With HSE, we obtain for a Sr-for-Ge substitution in zinc blende Ge0.5Si0.5 a r_min(Sr–Si), charge state q = 0 of 2.80 Å, a magnitude of the Sr displacement from its lattice site for defect charge 0 of 1.28 Å, a r_min(Sr–Si), charge state q = -1 of 2.81 Å, a magnitude of the Sr displacement from its lattice site for defect charge -1 of 1.24 Å, a r_min(Sr–Si), charge state q = -2 of 2.79 Å and a magnitude of the Sr displacement from its lattice site for defect charge -2 of 1.21 Å.